Calculated properties

We ran r²SCAN on a Cr(Al) center in titanium trialuminide in No. 139 (most stable of the symmetry-inequivalent sites) and found that its Bader charge of Cr is -0.32 e, its magnetic moment of Cr is 3.05 μB, its relaxation volume is 0.8 Å³, its shortest Cr-Al distance is 2.69 Å and its shortest Cr-Ti distance is 2.86 Å. When vacancy-mediated Cr diffusion in molybdenum disilicide in No. 139 (Mo-site substitutional–vacancy pair, vacancy also on the Mo site) is calculated with r²SCAN, the Bader charge of Cr (at the transition state) is 0.42 e, the magnetic moment of Cr (at the transition state) is 0.04 μB, the relaxation volume (at the transition state) is 3.1 Å³, the shortest Cr-Si distance (at the transition state) is 2.46 Å and the shortest Cr-Mo distance (at the transition state) is 3.12 Å. We ran r²SCAN on interstitial Cr (Cr(i)) diffusion in zirconium disilicide in No. 63 (lattice parameters ordered b > a > c) and found that its Bader charge of Cr (at the transition state) is 0.31 e, its magnetic moment of Cr (at the transition state) is 2.90 μB, its relaxation volume (at the transition state) is 17.3 Å³, its shortest Cr-Si distance (at the transition state) is 2.33 Å and its shortest Cr-Zr distance (at the transition state) is 2.71 Å. We ran r²SCAN on Cr migration by the vacancy mechanism in Nb4N3 in I4/mmm (on Nb's site, paired with a vacancy of Nb) and found that its Bader charge of Cr (in the lowest state) is 1.26 e, its magnetic moment of Cr (in the lowest state) is 2.54 μB, its relaxation volume (in the lowest state) is -6.5 Å³ and its shortest Cr-N distance (in the lowest state) is 2.09 Å.